BaAu2Se2 (space group I4_1/amd), (001)-oriented surface, outermost layer Se, subsurface a half layer of Ba and 2 Au, from the bulk band edges | r2SCAN+rVV10 | EA 3.10 eV